DFT results

* the reaction AlCl3* → AlCl2* + Cl* on Al-terminated RuAl(100) precovered with 2.5 Me-amd per nm², 1.61 nm² cell, Me-amd: N,N'-dimethylacetamidinate: rev-vdW-DF2 (remark: the barrier may be too high, as the path starts above the reactants' lowest state; the saddle has no imaginary mode on a rigid slab) aluminum-chlorine distance in the activated complex (bond being broken) 3.19 Å, net Bader charge of the adsorbate at the transition state -0.54 e, ΔE_ZPE‡ for the forward reaction -0.01 eV